Computed values

Formula & Space group & System & Functional & Calculated E$_g$ [eV] & expt. \\
\hline
lanthanum ruthenium boride (LaRu$_{12}$B$_6$) & #166 & - & LDA+SOC & 0.0 & - \\
yttrium ruthenium silicide (YRu$_4$Si$_6$) & #121 & - & rSCAN & 0.0 & - \\
neptunium cobalt germanide (NpCo$_2$Ge$_2$) & #139 & - & HSE06 hybrid DFT & 0.0 & - \\
SbSe$_2$ & #12 & -2% (001) biaxial strain & DD-RSH-CAM & 1.1 & - \\
tetragonal HfNbO4 & P-42_1m, #113 & - & HSEsol & 0.0 & - \\
cesium bismuth telluride (CsBi$_4$Te$_6$) & #12 & +2% (100) biaxial strain & HSEsol & 0.8 & unstrained CsBi4Te6 (C2/m): band gap 0.1 eV (approximate value) \\
ordered Mg$_{0.5}$Hg$_{0.5}$O & #59 & in the MgCdO$_2$ lattice & DFT (PBEsol) & 0.0 & - \\
manganese indium silicide (Mn$_3$In$_2$Si) & #65 & - & PBEsol+DMFT & 0.0 & - \\
La$_2$AsN & #227 & - & rVV10 & 0.0 & - \\
Ru-Fe-Al compound Ru$_4$FeAl$_3$ & #123 & - & DFT (PBEsol) & 0.0 & - \\
ordered Cd$_{0.5}$Hg$_{0.25}$Zn$_{0.25}$Te & #8 & sheared by +3% between the [001] and [010] axes & HSE06 hybrid DFT & 1.1 & - \\
CoCs$_5$SeO$_2$ & #123 & - & PBEsol+SOC & 0.5 & - \\